We ran derived from HSE06, and from the study of doping limits (r2SCAN, against HSE06's band edges) on KBa3MgTa3N8 (space group P21/c) and found that its span between the two doping limits is 0.66 eV.
We ran derived from HSE06, and from the study of doping limits (r2SCAN+rVV10, against HSE06's band edges) on Li4ZnGe2Te3S4 (space group Cc) and found that its span between the two doping limits is 0.74 eV.
When LiCd2Al5Te10 (space group I-4) is calculated with derived from HSE06, and from the study of doping limits (r2SCAN+rVV10, against HSE06's band edges), the span between the two doping limits is 0.62 eV.
We ran derived from HSE06, and from the study of doping limits (r2SCAN, against HSE06's band edges) on AgMg4GaS6 (space group P3) and found that its span between the two doping limits is 1.54 eV.
When AgZn6AlTe2S6 (space group Cm) is calculated with derived from HSE06, and from the study of doping limits (r2SCAN, against HSE06's band edges), the span between the two doping limits is 0.43 eV.
When ZnAlPSe (space group R3m) is calculated with derived from HSE06, and from the study of doping limits (r2SCAN+rVV10, against HSE06's band edges), the span between the two doping limits is 1.65 eV.
When KInGe4Se6S4 (space group C2221) is calculated with derived from HSE06, and from the study of doping limits (r2SCAN+rVV10, against HSE06's band edges), the span between the two doping limits is 0.97 eV.
We ran derived from HSE06, and from the study of doping limits (r2SCAN+rVV10, against HSE06's band edges) on K2TeSe2 (space group Cmc21) and found that its span between the two doping limits is 1.73 eV.